Simulation summary

r2SCAN+rVV10 predicts that C$_{16}$H$_{14}$Cl$_2$CuN$_4$S$_2$ (P2$_1$/c, No. 14) has a mean Bader charge on copper atoms of 1.00 e, a mean Bader charge on carbon atoms of 0.24 e, a mean Bader charge on nitrogen atoms of -1.29 e, a mean Bader charge on hydrogen atoms of 0.09 e, a mean Bader charge on sulfur atoms of 0.13 e and a mean Bader charge on chlorine atoms of -0.63 e.
r2SCAN gives V$_2$Ru$_3$Si (Cmmm, No. 65) a mean Bader charge on vanadium atoms of 1.14 e, a mean Bader charge on ruthenium atoms of -0.93 e and a mean Bader charge on silicon atoms of 0.53 e.
r2SCAN gives Y$_3$IrPd$_2$In$_3$ (P-62m, No. 189) a mean Bader charge on yttrium atoms of 1.69 e, a mean Bader charge on iridium atoms of -1.72 e, a mean Bader charge on palladium atoms of -1.59 e and a mean Bader charge on indium atoms of -0.06 e.
r2SCAN gives Mn$_3$CoNi$_{12}$ (P4/mmm, No. 123) a mean Bader charge on manganese atoms of 0.68 e, a mean Bader charge on cobalt atoms of 0.23 e and a mean Bader charge on nickel atoms of -0.19 e.